Simulation summary

tetragonal ordered Ba3In0.5Al0.5 (space group #139) by DFT-r2SCAN => K_0 13 GPa
sulvanite copper niobium selenide by DFT-r2SCAN => K_0 38 GPa
Y2ScP2 (space group P4/mbm) by DFT-r2SCAN => K_0 91 GPa
tetragonal BaRhIn6 (space group #123) by DFT-r2SCAN => K_0 58 GPa
alpha-hexaboron monoxide by DFT-r2SCAN => K_0 237 GPa [experimental value: bulk modulus 181 GPa]
orthorhombic La6ZnIn5 (space group #65) by DFT-r2SCAN => K_0 50 GPa
monoclinic La4Ag2S (space group #12) by DFT-r2SCAN => K_0 50 GPa
hexagonal CaZnPb (space group #186) by DFT-r2SCAN => K_0 46 GPa